Simulation summary

| crystal | symmetry | system | functional | remark | result |
|---|---|---|---|---|---|
| GeTe | R-3m, #166 | atomically thin sheet, 4 monolayers | r2SCAN+SOC | - | density of states within about 0.2 eV of the Fermi level 0.045 states/eV per atom |
| Cu3O2F2(0 1 0) slab | P21/c, #14 | 12.0 Å thick layer | DFT-PBEsol | doubtful: two programs disagree under PBEsol | density of states within about 0.2 eV of the Fermi level 0.326 states/eV per atom; spin polarisation near the Fermi level -38.23 %; largest spin moment on one atom 0.496 μB |
| Ca2Pd3(1 1 0) slab | Cmce, #64 | 7.0 Å thick layer | DFT-r2SCAN | - | density of states within about 0.2 eV of the Fermi level 0.382 states/eV per atom |
| Nb3WMo2 | - | thin (010)-oriented layer, thickness ≈ 8 Å, indexed as {100} in the underlying tetragonal cell, Re substituted for the outermost Mo | DFT-HSE06 | - | density of states within about 0.2 eV of the Fermi level 0.775 states/eV per atom |
| U2O2Te | I4/mmm, #139 | - | MS-B86bl | doubtful | density of states within about 0.2 eV of the Fermi level 1.651 states/eV per atom; spin polarisation near the Fermi level 98.78 % |
| YInBi2 | - | thin (110)-oriented layer, ~9 Å thick, outermost Y replaced by Lu | DFT-HSE06 | doubtful | density of states within about 0.2 eV of the Fermi level 0.309 states/eV per atom |
| TaWN2 | Cmc21 | (010) surface, 8.7 Å film | r2SCAN+D3(BJ) | - | density of states within about 0.2 eV of the Fermi level 0.315 states/eV per atom |
| HfPd2Cu | - | thin (100)-oriented layer, thickness ≈ 8 Å, indexed as {110} in the underlying tetragonal cell, Ni substituted for the outermost Cu | DFT-PBEsol | - | density of states within about 0.2 eV of the Fermi level 0.772 states/eV per atom |
| LaPdGaAl2 | Imm2 | - | DFT (LDA) | - | density of states within about 0.2 eV of the Fermi level 0.483 states/eV per atom |
| SrMg2Ag | - | thin (001)-oriented layer, film thickness ~13 Å | DFT-HSE06 | doubtful | density of states within about 0.2 eV of the Fermi level 0.448 states/eV per atom |
| Y3PdIn2Al3 | P-62m, #189 | - | DFT-HSE06 | - | density of states within about 0.2 eV of the Fermi level 0.245 states/eV per atom |
| CaLaCuGa(1 1 0) slab | F-43m, #216 | 12.8 Å thick layer | DFT-HSE06 | - | density of states within about 0.2 eV of the Fermi level 0.571 states/eV per atom |
| LaAuCuGa2 | P4/nmm, #129 | - | DFT-PBEsol | - | density of states within about 0.2 eV of the Fermi level 0.589 states/eV per atom |
| KLiHgF6 | P312, #149 | - | DFT-PBEsol | - | density of states within about 0.2 eV of the Fermi level 1.131 states/eV per atom |
| YbCuBi(10-10) slab | P63mc, #186 | 15.9 Å thick layer | r2SCAN+D4 | - | density of states within about 0.2 eV of the Fermi level 2.450 states/eV per atom |
| CaInF6(0 0 1) slab | Fm-3m, #225 | 4.3 Å thick layer | DFT-r2SCAN | - | density of states within about 0.2 eV of the Fermi level 2.568 states/eV per atom |
| Ca3Pd2Au | P4/mmm, #123 | - | r2SCAN+SOC | doubtful | density of states within about 0.2 eV of the Fermi level 0.378 states/eV per atom |
| L1₂-ordered Pt3Ag(3 1 1) slab | - | 7.1 Å thick layer | HSEsol | doubtful | density of states within about 0.2 eV of the Fermi level 0.720 states/eV per atom |
| U2N3(0001) slab | P-3m1, #164 | 11.3 Å thick layer | rVV10 | - | density of states within about 0.2 eV of the Fermi level 1.013 states/eV per atom; spin polarisation near the Fermi level 97.98 %; largest spin moment on one atom 1.213 μB |
| Y5AgIn4 | P4/mmm, #123 | - | DFT-PBEsol | - | density of states within about 0.2 eV of the Fermi level 0.710 states/eV per atom; shear modulus (Hill average) 28.86 GPa; Young's modulus (Hill average) 75.64 GPa; elastic constant C11 88.79 GPa; elastic constant C12 47.91 GPa; elastic constant C13 60.99 GPa |
| Ti5Ru4Ga(1 1 0) slab | P4/mmm, #123 | 8.7 Å thick layer | DFT (LDA) | - | density of states within about 0.2 eV of the Fermi level 0.791 states/eV per atom |
| TiIrAl2(1 0 0) slab | I-4m2, #119 | 11.7 Å thick layer | DFT-PBEsol | - | density of states within about 0.2 eV of the Fermi level 0.511 states/eV per atom |
| Cu3Si | - | thin (0001)-oriented layer, ~8 Å thick, outermost Cu replaced by Au | DFT-PBEsol | - | density of states within about 0.2 eV of the Fermi level 0.332 states/eV per atom |
| Hf2VC3(10-10) slab | P-3m1, #164 | 5.5 Å thick layer | DFT (LDA) | - | density of states within about 0.2 eV of the Fermi level 0.315 states/eV per atom |